DFT results

When tetragonal Al4NiCo in P4/mmm is calculated with r2SCAN+rVV10 (remark: doubtful), the energy of mixing ΔE_mix (reference states: CoAl2 and NiAl2, both in space group Fm-3m) is -2.262 meV/atom.